Calculated properties

## Mg₂Pd₃Sb (P3̄m1, trigonal), -2.4% (0001) biaxial strain
DFT-PBEsol results
computed bandgap energy: 0.00 eV